First-principles data

AFQMC on cohesion (against r2SCAN+rVV10) run on BaRbBr3 (R3c, no. 161) finished: AFQMC correction to E_coh = -0.07 eV atom⁻¹